crystal, system, method, remark, pre-reaction adsorption energy (negative = favorable) [eV], E_rxn (product minus isolated reactants) [eV]
α-cristobalite SiO₂(101) surface with 4.9 NH₂ groups per nm², "etch step (*O)2Si(OH)2 + H2O(g) → (*O)Si(OH)3 + *OH (H2O breaking the Si-O back bond; once the site has reacted with 1 H2O), 1.63 nm² cell", HSE06-D3(BJ)//r²SCAN+rVV10 with a ωB97M-V cluster correction, "not checked against measurements; the surface is metastable, as it has a lower form", -0.48, 0.12